Nb2Mo3(110) surface [C2/m], 12.7 Å film by DFT (LDA) => work function 4.27 eV